Calculated properties

Th<sub>2</sub>Cu<sub>7</sub>Al<sub>3</sub> [P2/m] | DFT-r2SCAN | phonon-limited resistivity at 300 K along the best direction in r2SCAN 22.29 μΩ cm
Ca<sub>3</sub>UO<sub>6</sub> [P2<sub>1</sub>/c] | DFT-r2SCAN | magnetic moment 0.00 μB per atom